Compound & Case & Method & Remark & Result \\
\hline
nitrogen on the oxygen site near the interface of a-SiO$_{2}$ on a-InGaZnO$_{4}$ & at a depth of 1.3 Å in amorphous InGaZnO$_{4}$ from interface 1, with 1 Ga and 2 In nearest neighbors & HSE06 & one site in one model; a metastable level; not converged with the cell's size; this method missed its lab check & transition level above valence band of amorphous InGaZnO4 (+1/0) 1.27 eV; transition level below conduction band of amorphous InGaZnO4 (+1/0) 1.36 eV; transition level above valence band of amorphous SiO2 (+1/0) 1.64 eV; transition level below conduction band of amorphous SiO2 (+1/0) 5.83 eV \\
missing O atom with S added, near the boundary of amorphous Al$_{2}$O$_{3}$ on amorphous InGaZnO$_{4}$ & 0.4 Å deep in a-Al$_{2}$O$_{3}$, measured from interface 2 & HSE06 & one site in one model; a metastable level; the defect moves or rebonds away from this site; includes a wider rearrangement of the stack; an unsure charge correction; its depth differs with its charge; this method missed its lab check & transition level above valence band of amorphous InGaZnO4 (+6/+4) 1.82 eV \\
carbon on the oxygen site near the interface of a-HfO$_{2}$ on a-InGaZnO$_{4}$ & 6.1 Å deep in a-InGaZnO$_{4}$, measured from interface 1 & HISS & one site in one model; one charge is only metastable; the glass itself may hold the carrier; includes a wider rearrangement of the stack; an unsure charge correction; the same calculation in HSE06 missed its lab check & transition level above valence band of amorphous InGaZnO4 (+6/+4) 4.20 eV \\